DFT results

bare Ru(0001) versus amorphous Si3N4 with 4.3 NH2 and 4.3 NH per nm², initial uptake of bis(2,4-dimethylpentadienyl)ruthenium after the inhibitor bis(dimethylamino)dimethylsilane (100 Pa; a layer with a one-molecule gap in each cell wherever it stays), precursor at 10 Pa by transition-state theory on r2SCAN+rVV10 (no better than guessing on published processes) (remark: this method missed its lab check on sticking probabilities; first steps on ideal surfaces, not a film's selectivity; one patch of a glass that a learned potential made; the slab has a lower form; this approach missed its lab check on selectivity; uptake on Ru(0001) may be too high) => log10 of the uptake selectivity for Ru(0001) over Si₃N₄ (ratio of rates) at 150 °C 13.4, log10 of the uptake selectivity for Ru(0001) over Si₃N₄ (ratio of rates) at 250 °C 10.5, log10 of the uptake selectivity for Ru(0001) over Si₃N₄ (ratio of rates) at 350 °C 8.7